- carbon on the oxygen site with added hydrogen near the interface of a-SiO2 on a-InGaZnO4, 2.5 Å into the a-InGaZnO4 from interface 2: HSE06 (remark: one site in one model) net spin moment (charge state +4) 1 μB, largest Hirshfeld spin of one atom, on C (charge state +4) 0.24 μB
- As2Se3 (amorphous), reaction As-As + HF → As-F + H-As of one molecule with one As-As bond, mean of representative bonds, n = 3: r²SCAN+rVV10 (remark: barely checked against measurements; a learned potential made the glass; probably about 0.2 eV too low, to judge by coupled cluster on molecules; at some sites a higher saddle may lie on the way) transition-state energy (relative to the free gas and the empty glass) 1.46 eV, activation barrier (from the molecule's lowest state beside the bond) 1.73 eV
- hexagonal La2O3, substitutional Sb on the La site, total spin moment of 1 μB in the +1 charge state and 0 μB in the 0 charge state: HISS (remark: one charge is never the lowest (negative U); the host also self-traps holes; such values missed their lab check) emission width at 0 K (hole capture at charge 0) 0.50 eV
- Si–Br bond cleavage by F⁻ in Si(SiH3)3–Br (a cluster model of halogen-etched silicon) in aqueous solution, 6 additional explicit water molecules, 1 M etchant, associative mechanism: ωB97M-V/SMD//B3LYP-D4 (remark: this method missed its lab check) electronic energy of the reactant complex relative to the separated reactants -43.5 kJ/mol, electronic energy of the intermediate relative to the separated reactants (adduct) -95.0 kJ/mol, electronic energy of the product complex relative to the separated reactants -104.7 kJ/mol
- elementary step AlHI* → AlI* + H* on D0₂₃-type ZrAl3(110) with Al termination: rev-vdW-DF2 (remark: this method missed its lab check) activation barrier from the adsorbed reactant 0.28 eV
- near-interface oxygen interstitial in HfO2/SiO2/strained Si0.75Ge0.25(001) (lattice-matched in plane to Si), a-SiO2 region, 0.9 Å from interface 1 (top face of Si0.75Ge0.25(001) facing SiO2), 2×Si at q = 0, 2×Si at q = -2: TASK (remark: one site in one model; shallow levels aren't counted; the defect moves or rebonds away from this site; its depth differs with its charge) stable charge across the gap of Si0.75Ge0.25 -2 e
- β-Si3N4(0001) surface with 6.0 NH2 and 6.0 NH groups per nm², C atom (in a molecule with no bond to the surface; bonded to H and 2 C) of intact adsorbed 2,2,6,6-tetramethyl-3,5-heptanedione (enol), adsorbed at a surface density of 0.67 × 10¹⁴ per cm²: HSE06 ΔSCF on r²SCAN+rVV10 geometries (remark: its lab check passed, but had no case like this) core-level C 1s binding energy (from the vacuum level of the adsorbate-free surface, calibrated to one measured line) 289.10 eV
- hydroxylated rutile SnO2(110), with 4.7 terminal OH and 4.7 bridging OH per nm², C atom (in CH4GaO; bonded to 3 H and Ga) of the adsorbed product of the step O-GaMe2* + H2O → O-GaMe(OH)* + CH4 (earlier: GaMe3 binds at O-H and loses Me as CH4), coverage 0.78 per nm²: HSE06 ΔSCF on r²SCAN+rVV10 geometries (remark: not checked against measurements; the product may have lower forms) core-level C 1s binding-energy shift (relative to C bonded to 3 H and Ga in gaseous GaMe3) -0.22 eV
- surface reaction CH2C(C)CH* → CH2CC* + CH* on θ-phase CuAl2(101) (Al/Cu termination): harmonic transition-state theory on rev-vdW-DF2 (remark: this method missed its lab check on barriers) log10 of the forward rate constant in s⁻¹ (200 °C) -1.8, log10 of the forward rate constant in s⁻¹ (300 °C) 0.8, log10 of the forward rate constant in s⁻¹ (400 °C) 2.7, log10 of the backward rate constant in s⁻¹ (300 °C, per site at unit coverages) 6.1
- amorphous In-Zn oxide (In:Zn = 1:1), 36 Zn atoms, defect-free, quenched sample 6: HSE06 on r²SCAN geometries (remark: such values missed their lab check; a learned potential made the glass) mean size of the quadrupole coupling C_Q of ⁶⁷Zn (over all) 22.8 MHz, mean size of the quadrupole coupling C_Q of ⁶⁷Zn (over the 30 bonded to 4 O) 23.7 MHz, mean size of the quadrupole coupling C_Q of ⁶⁷Zn (over the 5 bonded to 5 O) 19.9 MHz
- decomposition of Ti(CH3)* into Ti(CH2)* and H* over Si/Ti-terminated TiSi2(131) in the C54 phase (lattice constants ordered a < b < c): optB88-vdW//rev-vdW-DF2 (remark: this method puts whole depositions too far uphill) reaction energy (each species adsorbed separately) 0.57 eV
- amorphous oxide of In and Ga in the atomic ratio 1:2, O atom (bonded to 1 In and 2 Ga at 1.91 to 2.17 Å), non-defective cell, melt-quench realization 8: r²SCAN (remark: such values missed their lab check; a learned potential made the glass) quadrupole coupling C_Q of ¹⁷O 5.22 MHz, field-gradient asymmetry η 0.31
- amorphous oxide of In and Zn in the atomic ratio 2:1, O atom (neighbours Zn at 1.97 Å (which has 4 O), Zn at 2.02 Å (5 O), In at 2.13 Å (6 O), In at 2.17 Å (6 O)), pristine, quenched model 5, 1 eV broadening, energies calibrated against the measured ZnO peak: r²SCAN with half a core hole (remark: not checked against measurements; a learned potential made the glass) peak cross-section of the O K-edge absorption (1st of 2 peaks) 1.07 Mb, peak cross-section of the O K-edge absorption (2nd of 2 peaks) 0.63 Mb
- reaction in water of the HF2⁻ anion with the silicon nitride model compound Si(NHSiH3)(OH)2-NHSiH3 to break the Si–N bond, 3 additional explicit water molecules, 1 M etchant, associative mechanism: ωB97M-V/SMD//B3LYP-D4 (remark: this method missed its lab check; ωB97M-V's Si-N barriers are far below those from measured etch rates) zero-point part of the Gibbs energy barrier at 25 °C 13.8 kJ/mol, thermal enthalpy part of the Gibbs energy barrier at 25 °C -7.1 kJ/mol, entropic (-TΔS) part of the Gibbs energy barrier at 25 °C 70.8 kJ/mol
- pristine Cu(111) after an uptake of 6.1 H atoms nm⁻², recoil ejection of Cu from the surface, 0 K, 0.66 nm² cell, Cu kicked outward along the normal, 9 Cu-Cu and 2 Cu-H bonds to the surface, 0.94 Å below the topmost atom: r²SCAN (remark: this method missed its lab check on differences between elements' cohesive energies) frozen-atom removal energy (to take neutral Cu far away with every atom frozen) 5.05 eV
- a-InGaZnO4 terminated by OH at an areal density of 6.9 nm⁻², band of the antisymmetric C-H stretch of CH3 bonded to Ga (2 modes per cell) at the reacting site after the step O-GaMe2* + H2O → O-GaMe(OH)* + CH4 (earlier: GaMe3 binds at O-H and loses Me as CH4), 1.2 nm² supercell: GGA-PBEsol (remark: not checked against measurements; one small patch, and a learned potential made the glass; the product may have lower forms; rough, from few k-points) infrared intensity (per cell, summed over both in-plane directions) 7.5 km/mol
- CuCl2 (001) surface, reaction Cu(PEt3)* + PEt3(g) → Cu(PEt3)2* at a top Cu atom (originally bonded to 4 Cl), surface unit cell of 1.67 nm²: HSE06-D3(BJ)//r²SCAN+rVV10 (remark: not checked against measurements; a lower magnetic state may exist; a state may be metastable; a structure isn't fully relaxed; another spin state is close in energy; includes a change of distant moments; its electronic state is in doubt) reaction energy of the ligand's uptake -0.96 eV
- diamond-cubic Ge, F-Ga pair (F(i)–Ga(Ge)), at the measured lattice, charge 0, atom: Ga with 1 F at 1.93 Å and 3 Ge at 2.39 to 2.40 Å, part of the defect: r²SCAN Bader charge of Ga (ground state) 0.63 e
- beta-Ga2O3 (C2/m), S on O's site next to a vacancy of Ga, on the Ga site with 4 O neighbours at a mean 1.84 Å and the O site with 3 Ga neighbours at a mean 1.91 Å, net spin 0 μB at charge -1 and 1 μB at charge -2, in a metastable form at charge -1: HSE06 (remark: the same atoms are lower as another defect; a lower electronic state was found; one charge is never the lowest (negative U); such energies were too low in their lab check) vertical photoionization energy (electron release from charge -2) 3.70 eV
- W-site Nb next to a S-site C in an unsupported 2H-WS2 monolayer: r²SCAN+rVV10 (remark: such values missed their lab check) transition level above valence band (-1/-2) 2.30 eV, transition level below conduction band (-1/-2) -0.33 eV, transition level relative to the vacuum level (-1/-2) -3.65 eV
- alpha-quartz SiO2 (P3221, no. 154), B interstitial, total spin moment of 0 μB in the -1 charge state and 1 μB in the -2 charge state, with a metastable structure in the -2 charge state: HISS (remark: such values missed their lab check) relaxation energy (charge -1, from the geometry of charge -2) 1.34 eV, Huang Rhys factor (charge -1, from the geometry of charge -2) 43, effective phonon energy (charge -1, along the -1/-2 configuration coordinate) 25 meV, relaxation energy (charge -2, from the geometry of charge -1) 1.34 eV, Huang Rhys factor (charge -2, from the geometry of charge -1) 35, effective phonon energy (charge -2, along the -1/-2 configuration coordinate) 31 meV
- C2 adsorbed on Al/Cu-terminated η2-CuAl(001) (axes b < c < a): RPBE//rev-vdW-DF2 (remark: the same calculation in rev-vdW-DF2 missed its lab check) formation energy (against CH4(g) and H2(g)) 4.58 eV
- amorphous In-Zn oxide (In:Zn = 5:1), O atom (bonded to 4 In at 2.08 to 2.20 Å), defect-free, quenched sample 3: r²SCAN (remark: such values missed their lab check; a learned potential made the glass) quadrupole coupling C_Q of ¹⁷O 2.05 MHz, field-gradient asymmetry η 0.75
- t-ZrO2:Ba (P42/nmc) with 6.25% Ba on the cation sublattice and 3.12% charge-compensating V_O on the O sublattice, polar-phase (111) in-plane lattice, ε_∥ = 0%, this phase in its lowest-energy epitaxial orientation, single quasirandom Zr30Ba2O62 supercell: HSE06 on r²SCAN+rVV10 geometries (remark: the same calculation in r2SCAN+rVV10 missed its lab check; the tetragonal cell is distorted, and is tetragonal only on average) energy relative to the polar Pca21 film -15.3 meV per formula unit